First-principles data

formula; space group; functional; total magnetic moment per atom [μB/atom]
Ca2FeO4; C2/m; r²SCAN+U; 0.00
SnSe; P2_13; DFT (PBE); 0.00
Cr2N; Pnnm; DFT (PBE); 0.00
W2HgAs; P4/nmm; r²SCAN+rVV10; 0.00
InSn2Ge2Te; P-3m1; r²SCAN+rVV10; 0.00
NiCoO(PO4); C2/c; r²SCAN+rVV10; 0.00
ZnMn2O4F2; P4_2/mnm; DFT (PBE); 0.00
UO2Br2; Pnma; DFT (r2SCAN); 0.00
Cu2Co(CN)3; Cmc2_1; DFT (r2SCAN); 0.00
Ti5AlSb2; I4/mcm; DFT (r2SCAN); 0.00
NaCaVF5; Pmc2_1; r²SCAN+U; 0.00
RbPt4Sb2; Cmmm; r²SCAN+rVV10; 0.00
Sr2NbO3N; Cmc2_1; r²SCANh; 0.00
Ta2CuBe3; R-3m; DFT (r2SCAN); 0.09
HfCo5; P6/mmm; DFT (PBE); 1.09
Tl2MnS6; R-3; DFT (r2SCAN); 0.00